DFT results

Q: What does HSEsol give for TaTi2SiC4 [P3m1] (-1.6% uniaxial strain along [0001])?
A: The mean atomic volume is 12.3 Å^3/atom.

Q: What does LDA give for In2AlGaAs2Sb2 [Pm] (-3% biaxial strain in the (001) plane)?
A: The mean atomic volume is 26.7 Å^3/atom.

Q: What does r2SCAN give for NiBi2 [C2/m, no. 12] (under an applied pressure of 0.5 GPa)?
A: The mean atomic volume is 23.8 Å^3/atom.

Q: What does PET-OMat-S (machine-learned potential) give for Mg3N2 [R-3c]?
A: The mean atomic volume is 12.3 Å^3/atom.

Q: What does HSE06 give for Nb3Al3Si2C4 [P-3m1, no. 164]?
A: The mean atomic volume is 12.3 Å^3/atom.

Q: What does HSE06 give for HgZn4STe4 [R3m] (+1% uniaxial strain along [1-100])?
A: The mean atomic volume is 28.5 Å^3/atom.

Q: What does HSEsol give for ZrAuAl [P6_3/mmc, no. 194] (+1.5% [11-20] uniaxial strain)?
A: The mean atomic volume is 18.1 Å^3/atom.

Q: What does vdW-DF3-opt1 give for LaIrH6 [R-3m, no. 166] ((11-20)-plane biaxial strain: -2.4%)?
A: The mean atomic volume is 8.8 Å^3/atom.

Task: estimate the r2SCAN result for NaBiHf2O6 [Imm2, no. 44].
Answer: mean atomic volume 13.2 Å^3/atom

Task: estimate the PBEsol result for TiOsIn2 [F-43m].
Answer: mean atomic volume 17.3 Å^3/atom

Task: estimate the r2SCAN result for Mn2AlGe [I4mm, no. 107] (-1% [110] uniaxial strain).
Answer: mean atomic volume 13.2 Å^3/atom

Q: What does r2SCAN give for B20-type manganese monogermanide (under an applied pressure of 10 GPa)?
A: The mean atomic volume is 12.7 Å^3/atom.

Task: estimate the PBEsol result for K2NiF4-type Rb2ZnF4 [I4/mmm].
Answer: mean atomic volume 16.6 Å^3/atom

Task: estimate the MS1 result for Zr2NbB6 [P6/mmm, no. 191].
Answer: mean atomic volume 9.9 Å^3/atom

Task: estimate the PBEsol result for Ba2CuAgGe6 [Amm2, no. 38].
Answer: mean atomic volume 21.4 Å^3/atom

Task: estimate the PET-MAD-S 1.6 (machine-learned potential) result for Ga3P2As [Imm2].
Answer: mean atomic volume 21.1 Å^3/atom